formula, space group, system, method, result
La3Y3Zn3Mg2Al, Imm2, -, DFT (r2SCAN), lowest ω_opt(Γ) (< 0 if imaginary) 44.49 cm-1
orthorhombic Mo3Ge2Si4, "C222, #21", -, hybrid DFT (HSE06), calculated bandgap energy 0.43 eV
tetragonal Rb5AgO2Te, "P4/mmm, #123", -, SevenNet-l3i5 (machine-learned potential), E_form -0.99 eV/atom
rhombohedral Hf2GaC, "R-3m, #166", +0.75% uniaxial strain along [11-20], HISS, calculated bandgap energy 0.00 eV